formula & symmetry & case & theory & remark & result \\
\hline
BaZn$_2$Se$_3$ & Pmn2$_1$, No. 31 & - & r²SCAN+rVV10 & - & bulk modulus B 48 GPa \\
NdCr$_{19}$O$_{48}$ & R3, No. 146 & temperature: 150 & r²SCAN+U & - & four-phonon contribution to the total scattering rate of heat-carrying phonons at 150 K (BTE, r2SCAN+U) 19.0 %; Λ$_{50}$ (r2SCAN+U phonon BTE, 150 K) 59.4 nm \\
OF$_2$ & Imm2, No. 44 & - & r²SCAN+rVV10 & - & density ρ 2.15 g cm⁻³; E$_{compound}$ − E$_{competing}$ phases 88 meV per atom; atomization energy per atom 1.56 eV atom⁻¹ \\
CdBe$_5$Se$_6$ & R3, No. 146 & - & full matrix elements in PBEsol, on HSE06's bands & - & μ$_p$ (full-matrix-element calculation) 140 cm²/Vs \\
W2Tc5Ge2 & P3m1 & - & PBEsol & - & density ρ 12.95 g cm⁻³; E$_{compound}$ − E$_{competing}$ phases 61 meV per atom; DOS at the Fermi level 0.84 per eV per atom \\
HfBeC & P63/mmc & - & r2SCAN & - & density ρ 11.04 g cm⁻³; E$_{compound}$ − E$_{competing}$ phases 159 meV per atom; atomization energy per atom 6.52 eV atom⁻¹; DOS at the Fermi level 0.10 per eV per atom \\
MoHS & R3m, No. 160 & - & r2SCAN & - & rms Fermi velocity 4.33 10⁵ m/s; unscreened plasma frequency along a 4.46 eV; ω$_p$,b 4.46 eV; Drude plasma frequency for E ∥ c 2.09 eV \\
beta-TeO$_3$ & - & temperature: 300, grain: 20 & r2SCAN & - & c-axis κ$_{lat}$ at 300 K from first-principles Boltzmann transport (r²SCAN) 78.72 W m⁻¹ K⁻¹ \\
ordered CdIn$_{1.5}$Ga$_{0.5}$GeN$_4$ & P1, No. 1 & - & r2SCAN & - & average volume per atom 13.8 Å³ per atom \\
Zr$_2$CoCuGe$_2$(213) slab & I$\bar{4}$2d, No. 122 & NSP calculation & r2SCAN & may be polar & surface formation energy 2.14 J/m2 \\
ordered Sn$_{0.2}$Si$_{0.8}$ & R$\bar{3}$m, No. 166 & temperature: 300 & Boltzmann equation in PET-MAD, on a structure that the potential relaxed and DFT didn't & - & κ$_C$/(κ$_P$ + κ$_C$) at 300 K (phonon BTE, ML potential) 0.53 %; relative contribution of four-phonon processes to the scattering of heat-carrying modes at 300 K, from the Boltzmann transport equation with a machine-learned potential 12.0 %; Λ at κ$_{cum}$/κ$_L$ = 0.5 (MLP-based phonon BTE, 300 K) 81.7 nm; lattice thermal conductivity κ$_a$ at 300 K (Boltzmann transport, ML potential) 39.33 W m⁻¹ K⁻¹; κ$_L$ along b at 300 K (BTE, MLIP) 39.33 W m⁻¹ K⁻¹; phonon thermal conductivity along the c axis at 300 K from the BTE with an ML potential 11.61 W m⁻¹ K⁻¹ \\
Tm5S7 & C2/m & (101) surface & r²SCAN+rVV10 & - & surface formation energy 0.90 J/m2 \\
Pa3Tc2RhSn3 & P-62m & - & r2SCAN & - & net magnetization 0.00 μB/atom \\
SrPtSb & P$\bar{6}$m2, No. 187 & - & r2SCAN & - & phonon-limited resistivity along the most conductive direction at 300 K 18.69 micro-ohm cm; ρ$_{max}$/ρ$_{min}$ over crystal directions 5.68; r2SCAN electron-phonon resistivity at 77 K in the Ziman approximation 5.64 micro-ohm cm; temperature coefficient of the phonon-limited resistivity at 300 K in r2SCAN 0.342 % per K; r2SCAN Drude scattering time τ at 300 K 8.3 fs; r2SCAN plasma frequency 4.79 eV \\
SrCu2O4 & Ibam & - & r²SCAN+U & - & bulk modulus B 54 GPa \\
ZnPt$_3$O$_7$ & R$\bar{3}$, No. 148 & - & r2SCAN & - & modulus of rigidity (G) 50 GPa; Young's modulus of elasticity 130 GPa \\
CdGa4ON4 & R3m & - & DD-r²SCANH with spin-orbit coupling & - & calculated E$_{gap}$ 1.85 eV \\
BeHg$_6$ & R$\bar{3}$, No. 148 & - & r2SCAN & - & net magnetization 0.00 μB/atom \\
HfSn$_2$S$_4$(001) slab & Pnma, No. 62 & - & r²SCAN+rVV10 & - & ionization potential (IP) 4.24 eV \\
OsW$_2$Te$_4$ & C2/m, No. 12 & - & HSE06 & - & calculated E$_{gap}$ 0.00 eV \\
Mg2BeSi3P6 & I-42d & - & G₀W₀@r²SCAN & - & calculated G0W0+SOC direct band gap 2.26 eV; lowest direct bandgap relative to the fundamental bandgap (one-shot GW with spin-orbit interaction) 0.00 eV \\
Ta$_5$W$_4$B$_2$ & Cmmm, No. 65 & spin-orbit: if heavy & the bands' velocities (r²SCAN, with PBEsol's spin-orbit correction) & - & r2SCAN plasma energy including any spin-orbit correction 5.30 eV \\
ZnV$_2$O$_4$ & Fd$\bar{3}$m, No. 227 & temperature: 300 & Boltzmann equation in PET-OMat, on a structure that the potential relaxed and DFT didn't & - & average phonon thermal conductivity at 300 K from Boltzmann transport with an ML potential 17.29 W m⁻¹ K⁻¹; κ$_L$ along the highest-κ$_L$ direction (BTE, MLIP, 300 K) 17.29 W m⁻¹ K⁻¹; lowest directional lattice thermal conductivity at 300 K from the Boltzmann transport equation with a machine-learning interatomic potential 17.29 W m⁻¹ K⁻¹; max-to-min anisotropy ratio of the phonon thermal conductivity at 300 K from BTE calculations with a machine-learned force field 1.00; Tr(κ$_L$)/3 of the isotope-pure crystal at 300 K from the phonon Boltzmann equation with an ML interatomic potential 17.56 W m⁻¹ K⁻¹; mean ratio of phonon linewidth to phonon frequency at 300 K from the Boltzmann equation with MLIP force constants 1.40 % \\
LaRu$_2$Al$_2$B & P4/mmm, No. 123 & - & r2SCAN & - & calculated E$_{gap}$ 0.00 eV \\